Task: estimate the DFT (r2SCAN) result for YInScAlO$_6$ (space group R3).
Answer: mixing energy relative to Y$_2$ScAlO$_6$ and In$_2$ScAlO$_6$ in the R3 structure 10.58 meV per atom